DFT results

Rb3KCa2Pb2 (Pm, monoclinic), biaxial ε∥ = +0.5%, (100) plane
functional: r²SCAN
lattice parameter a: 7.467 Å
unit cell dimension b: 7.541 Å
c: 7.627 Å
density: 3.126 g/cc
avg. NN distance rNN: 3.542 Å
minimum first-shell coordination distance d_min of Rb: 3.944 Å